amorphous SiO2 surface with an OH density of 4.1 nm⁻², reaction O-H* + Ru(EtCp)(NC4H4) → O-Ru(EtCp)* + pyrrole (Ru(EtCp)(NC4H4) = (ethylcyclopentadienyl)(pyrrolyl)ruthenium) at a full inhibitor layer of acetic acid (bound by AcOH + OH* → C2H3O2* + H2O; 3.4 per nm²), 1.45 nm² surface unit cell, gas-phase pressure of 10 Pa by transition-state theory on r2SCAN+rVV10 (remark: not checked against measurements; from a constrained structure, not a true saddle; one patch of a glass that a learned potential made; the slab has a lower form; with estimated vibrations) → Arrhenius activation energy for reaction from the adsorbed state (250 °C) 2.34 eV, log10 of the prefactor of the reaction from the adsorbed state in s⁻¹ at 250 °C 11.8, log10 k_fwd (k_fwd in s⁻¹, adsorbed reactant) at 250 °C -10.8, log10 of the backward rate constant (s⁻¹) at 250 °C 1.6, log10 of the reactive sticking coefficient at 250 °C -22.6